Calculated properties

[revTPSS] InCd2PO2 [I4/mmm, tetragonal]: calculated energy gap = 0.00 eV
[rVV10] AlBiO3 [R3m, rhombohedral], at a pressure of 2.5 GPa (remark: doubtful: it includes the strain energy of another functional's geometry): H − H(R3c) = 14.09 meV/atom
[DFT (PBE)] NbTaLi2O6 [R-3, rhombohedral], +1.5% [1-100] uniaxial strain, lateral dimensions fixed: mean nearest-neighbour distance = 2.005 Å, shortest O nearest-neighbour distance = 1.993 Å, maximum first-shell bond length around oxygen = 2.047 Å
[DFT (PBEsol)] TaNaS3 [Amm2, orthorhombic]: cell parameter a = 4.598 Å, unit-cell parameter b = 6.894 Å, lattice parameter c = 6.949 Å, theoretical density = 4.525 g/cc, mean nearest-neighbour distance = 2.425 Å